Simulation summary

## NiInGaF6 (P312), (0001) surface, ending in half a plane of In over 3 F
r²SCAN+U results
direction-averaged surface stress (tensile positive): 0.2 N/m

## Sc₄As₃Te (P6₃/mmc, hexagonal), (10-10) surface plane, outermost layer Sc₂As₂Te, subsurface Sc₄As₂
r²SCAN results
direction-averaged surface stress (tensile positive): -0.2 N/m

## TiCuGe (Pnma), (001) surface, ending in Cu over Ge
r²SCAN results
direction-averaged surface stress (tensile positive): 2.3 N/m

## C₄H₆DyFO₆ (C2/m, monoclinic), (110) surface plane, outermost layer O, subsurface DyHO
r²SCAN+rVV10 results
remark: 4f levels left out
direction-averaged surface stress (tensile positive): 0.2 N/m